Calculated properties

crystal  space group  system  method  result
monoclinic PdCuTe₄  P2/m  -  r2SCAN meta-GGA  average distance d_avg from Te to the 3 nearest atoms 2.720 Å
monoclinic ScInTeSe  Pm  1 + 1 superlattice  GGA-PBEsol  average distance d_avg from Te to the 3 nearest atoms 2.917 Å; average distance d_avg from Se to the 3 nearest atoms 2.695 Å